[ωB97M-V/C-PCM//B3LYP-D4] breaking of the Ti-O bond in a cluster model of TiO2, Ti(OH)3-OTi(OH)3, by HF with H3O⁺ participation in the aqueous phase, extra explicit H2O: 3, etchant: 1 mol/L, preassociated, pathway: metal binds incoming ligand first (remark: this method missed its lab check; includes the metal's uptake of water; the metal may hold too few waters; forms with a further bridge, which can be much lower, were left out): ΔG of the product complex vs. separated reactants (25 °C) = -34.7 kJ/mol
[r2SCAN-D4/SMD//B3LYP-D4] the aqueous cleavage of the Ta-O bond of TaO(OH)2-OTaO(OH)2 (a cluster model of Ta2O5) by H3PO4, 3 further explicit waters, etchant at 1 mol/L, a path on which the metal first binds the new group (remark: this method missed its lab check; includes the metal's uptake of water; the metal may hold too few waters; forms with a further bridge, which can be much lower, were left out): ΔG of the product complex vs. separated reactants (25 °C) = -76.5 kJ/mol
[PBE0-D3(BJ)/SMD//B3LYP-D4] aqueous cleavage of the Hf-O bond of Hf(OH)3-OTi(OH)3 (a cluster model of doped or mixed HfO2) by HF, pathway with the entering group first bound to the metal, at 1 M etchant with 3 more explicit waters (remark: this method missed its lab check; includes the metal's uptake of water; the metal may hold too few waters; forms with a further bridge, which can be much lower, were left out): ΔG of the product complex vs. separated reactants (25 °C) = -54.1 kJ/mol
[LC-ωPBE-D3(BJ)/SMD//B3LYP-D4] aqueous Si(OH)2F-OSi(OH)3 + H2F3⁻ reaction (Si–O cleavage, SiO2 cluster model), 3 additional explicit water molecules, 1 M etchant, associative mechanism (remark: this method missed its lab check): ΔG of the product complex vs. separated reactants (25 °C) = -1.9 kJ/mol
[LC-ωPBE-D3(BJ)/SMD//B3LYP-D4] H3PO4-mediated In–As bond scission in the InAs model cluster InCl2(H2O)-AsH2 in water, pathway with the entering group first bound to the metal, at 1 M etchant with 3 more explicit waters (remark: this method missed its lab check; includes the metal's uptake of water; the metal may hold too few waters): ΔG of the product complex vs. separated reactants (25 °C) = 14.3 kJ/mol
[ωB97M-V/SMD//B3LYP-D4] Si–N bond cleavage by aqueous HF2⁻ in the silicon nitride cluster model Si(NH2)2F-NHSiH3, no further explicit waters, etchant at 1 mol/L, associative path (remark: this method missed its lab check; with so few waters the separated reactants lie too high, so the etchant seems too reactive): ΔG of the product complex vs. separated reactants (25 °C) = -50.5 kJ/mol
[DLPNO-CCSD(T)/CBS//B3LYP-D4 plus ωB97M-V/SMD solvation] Al-O bond breaking by aqueous HF/H3O⁺ etchant in the Al(OH)2(H2O)-OSi(OH)3 cluster model of Al silicate, extra explicit H2O: 3, etchant: 1 mol/L, preassociated, pathway: metal binds incoming ligand first (remark: this method missed its lab check; includes the metal's uptake of water; the metal may hold too few waters; forms with a further bridge, which can be much lower, were left out): ΔG of the product complex vs. separated reactants (25 °C) = -42.2 kJ/mol
[ωB97M-V/C-PCM//B3LYP-D4] cleavage of the Ge–O bond in GeH3-OH by aqueous H3PO4, 3 additional explicit water molecules, 1 M etchant, associative mechanism (remark: this method missed its lab check; a structure keeps a stray imaginary mode): ΔG of the product complex vs. separated reactants (25 °C) = -4.8 kJ/mol
[LC-ωPBE-D3(BJ)/SMD//B3LYP-D4] F⁻-induced rupture of the Si–Si bond in the model silicon cluster Si(OH)3-SiH3 in water with NH4⁺ present, extra explicit H2O: 3, etchant: 1 mol/L, preassociated, mechanism: associative (remark: this method missed its lab check): ΔG of the product complex vs. separated reactants (25 °C) = -77.5 kJ/mol
[r2SCAN-D4/SMD//B3LYP-D4] the aqueous cleavage of the Si-Ge bond of SiH(GeH3)(OH)-GeH3 (a cluster model of SiGe) by OH⁻, 3 further explicit waters, etchant at 1 mol/L, associative path (remark: this method missed its lab check): ΔG of the product complex vs. separated reactants (25 °C) = -88.5 kJ/mol
[DLPNO-CCSD(T)/CBS//B3LYP-D4 plus ωB97M-V/SMD solvation] the aqueous cleavage of the Si-N bond of SiF3-N(SiH3)2 (a cluster model of silicon nitride) by HF with H3O⁺, 3 further explicit waters, etchant at 1 mol/L, its parts already together, associative path (remark: this method missed its lab check): ΔG of the product complex vs. separated reactants (25 °C) = -36.4 kJ/mol
[ωB97M-V/SMD//B3LYP-D4] aqueous Si-O scission with HF as the etching species (Si(OH)3-OGe(OH)3 cluster for SiGe oxide), 3 additional explicit water molecules, 1 M etchant, associative mechanism (remark: this method missed its lab check): ΔG of the product complex vs. separated reactants (25 °C) = -1.9 kJ/mol
[PBE0-D3(BJ)/SMD//B3LYP-D4] Si-O bond-breaking reaction of water with the borosilicate glass model SiF3-OB(OH)2 in aqueous solution, pure water, 3 explicit water molecules added, via the associative pathway (remark: this method missed its lab check): ΔG of the product complex vs. separated reactants (25 °C) = -1.9 kJ/mol
[ωB97M-V/C-PCM//B3LYP-D4] aqueous cleavage of the Ga-O bond of Ga(OH)2(H2O)-OSn(OH)3 (a cluster model of an oxide of In, Ga, Zn or Sn, such as IGZO or ITO) by oxalic acid, pathway with the entering group first bound to the metal, at 1 M etchant with 3 more explicit waters (remark: this method missed its lab check; includes the metal's uptake of water; the metal may hold too few waters; forms with a further bridge, which can be much lower, were left out): ΔG of the product complex vs. separated reactants (25 °C) = -87.9 kJ/mol
[PBE0-D3(BJ)/SMD//B3LYP-D4] reaction of the F⁻ anion with SiH2F–GeH3 (model compound for SiGe) that cleaves the Si–Ge linkage in water, 3 additional explicit water molecules, 1 M etchant, associative mechanism (remark: this method missed its lab check): ΔG of the product complex vs. separated reactants (25 °C) = -70.7 kJ/mol
[DLPNO-CCSD(T)/CBS//B3LYP-D4 plus ωB97M-V/SMD solvation] wet-etch step in which aqueous OH⁻ breaks the Si-H bond of the silicon model cluster Si(SiH3)(OH)2-H, 3 additional explicit water molecules, 1 M etchant, associative mechanism (remark: this method missed its lab check): ΔG of the product complex vs. separated reactants (25 °C) = -101.6 kJ/mol
[PBE0-D3(BJ)/SMD//B3LYP-D4] aqueous cleavage of the Si-H bond of Si(OSiH3)3-H (a cluster model of silicon's native oxide) by OH⁻ with N(CH3)4⁺, extra explicit H2O: 3, etchant: 1 mol/L, preassociated, mechanism: associative (remark: this method missed its lab check): ΔG of the product complex vs. separated reactants (25 °C) = -93.8 kJ/mol
[ωB97M-V/C-PCM//B3LYP-D4] Si–O bond-breaking reaction of Si(OH)3-OAl(OH)2(H2O) (a molecular model of aluminum silicate) with HF and H3O⁺ acting together in water, extra explicit H2O: 3, etchant: 1 mol/L, preassociated, mechanism: associative (remark: this method missed its lab check; includes the metal's uptake of water; the metal may hold too few waters; forms with a further bridge, which can be much lower, were left out): ΔG of the product complex vs. separated reactants (25 °C) = -36.5 kJ/mol
[r2SCAN-D4/SMD//B3LYP-D4] the aqueous cleavage of the Si-O bond of Si(OH)3-OAl(OH)3⁻ (a cluster model of a silicate of Al) by HF, 3 further explicit waters, etchant at 1 mol/L, associative path (remark: this method missed its lab check; includes the metal's uptake of water; the metal may hold too few waters; forms with a further bridge, which can be much lower, were left out): ΔG of the product complex vs. separated reactants (25 °C) = -5.8 kJ/mol
[r2SCAN-D4/SMD//B3LYP-D4] acidic Si–C hydrolysis (cluster: Si(NH2)3-CH2SiH3, model for: SiCN, etchant: aq. H3O⁺), 3 additional explicit water molecules, 1 M etchant, associative mechanism (remark: this method missed its lab check): ΔG of the product complex vs. separated reactants (25 °C) = -172.0 kJ/mol
[ωB97M-V/SMD//B3LYP-D4] aqueous cleavage of the Si-O bond of SiF2-O in the ring SiF2O(SiH2O)3 (a cluster model of SiO2) by water (helped by H3PO4), 3 additional explicit water molecules, 1 M etchant, associative mechanism (remark: this method missed its lab check): ΔG of the product complex vs. separated reactants (25 °C) = 31.0 kJ/mol
[r2SCAN-D4/SMD//B3LYP-D4] the aqueous cleavage of the Hf-O bond of Hf(OH)3-OHf(OH)3 (a cluster model of HfO2) by F⁻, no further explicit waters, etchant at 1 mol/L, a path on which the metal first binds the new group (remark: this method missed its lab check; includes the metal's uptake of water; the metal may hold too few waters; with so few waters the separated reactants lie too high, so the etchant seems too reactive; forms with a further bridge, which can be much lower, were left out): ΔG of the product complex vs. separated reactants (25 °C) = -19.5 kJ/mol
[ωB97M-V/C-PCM//B3LYP-D4] aqueous cleavage of the Ge-Ge bond of Ge(GeH3)(OH)2-GeH3 (a cluster model of germanium) by HF with acetic acid, extra explicit H2O: 3, etchant: 1 mol/L, preassociated, mechanism: associative (remark: this method missed its lab check): ΔG of the product complex vs. separated reactants (25 °C) = -6.2 kJ/mol
[ωB97M-V/SMD//B3LYP-D4] acidic Ge–O hydrolysis (cluster: GeCl2(OH)-OGeH3, model for: GeO2, etchant: aq. H3O⁺), 3 additional explicit water molecules, 1 M etchant, associative mechanism (remark: this method missed its lab check): ΔG of the product complex vs. separated reactants (25 °C) = 35.1 kJ/mol
[PBE0-D3(BJ)/SMD//B3LYP-D4] cleavage of the Si–Si bond in the Si cluster model Si(OH)3-SiH3 by aqueous OH⁻, 3 additional explicit water molecules, 1 M etchant, associative mechanism (remark: this method missed its lab check): ΔG of the product complex vs. separated reactants (25 °C) = -102.6 kJ/mol
[PBE0-D3(BJ)/SMD//B3LYP-D4] HF-mediated Y–O bond scission in the Y2O3 model cluster YCl2(H2O)-OY(OH)2(H2O) in water, pathway with the entering group first bound to the metal, at 1 M etchant with 3 more explicit waters (remark: this method missed its lab check; includes the metal's uptake of water; the metal may hold too few waters; forms with a further bridge, which can be much lower, were left out): ΔG of the product complex vs. separated reactants (25 °C) = -87.7 kJ/mol
[LC-ωPBE-D3(BJ)/SMD//B3LYP-D4] the aqueous oxidation of the Si-Si bond of Si(GeH3)(SiH3)(OH)-SiH3 (a cluster model of SiGe) by peracetic acid, 3 further explicit waters, etchant at 1 mol/L, multistep oxidation (remark: this method missed its lab check): ΔG of the product complex vs. separated reactants (25 °C) = -497.0 kJ/mol
[r2SCAN-D4/SMD//B3LYP-D4] hydrolysis of Si(CH3)2(NH2)–NHSiH3 (a cluster mimicking SiCN) at the Si–N bond promoted by H3PO4(aq), 3 additional explicit water molecules, 1 M etchant, associative mechanism (remark: this method missed its lab check): ΔG of the product complex vs. separated reactants (25 °C) = -49.7 kJ/mol
[r2SCAN-D4/SMD//B3LYP-D4] the aqueous cleavage of the Sn-O bond of Sn(OH)3-OIn(OH)2(H2O) (a cluster model of an oxide of In, Ga, Zn or Sn, such as IGZO or ITO) by H3PO4, 3 further explicit waters, etchant at 1 mol/L, a path on which the metal first binds the new group (remark: this method missed its lab check; includes the metal's uptake of water; the metal may hold too few waters; forms with a further bridge, which can be much lower, were left out): ΔG of the product complex vs. separated reactants (25 °C) = -108.2 kJ/mol
[ωB97M-V/SMD//B3LYP-D4] breaking of the Ga-O bond by aqueous F⁻ in gallium silicate modeled as the cluster Ga(OH)2(H2O)-OSi(OH)3, pathway with the entering group first bound to the metal, at 1 M etchant with 3 more explicit waters (remark: this method missed its lab check; includes the metal's uptake of water; the metal may hold too few waters; forms with a further bridge, which can be much lower, were left out): ΔG of the product complex vs. separated reactants (25 °C) = -15.4 kJ/mol
[PBE0-D3(BJ)/SMD//B3LYP-D4] water-induced Si–Si bond scission in the Si(SiH3)2(OH)-SiH3 cluster model of silicon in aqueous solution, pure water, 4 explicit water molecules added, via the associative pathway (remark: this method missed its lab check): ΔG of the product complex vs. separated reactants (25 °C) = -51.3 kJ/mol
[ωB97M-V/C-PCM//B3LYP-D4] the aqueous cleavage of the Si-Si bond of Si(OH)3-SiH2OH (a cluster model of silicon) by HF2⁻, 3 further explicit waters, etchant at 1 mol/L, associative path (remark: this method missed its lab check): ΔG of the product complex vs. separated reactants (25 °C) = -136.2 kJ/mol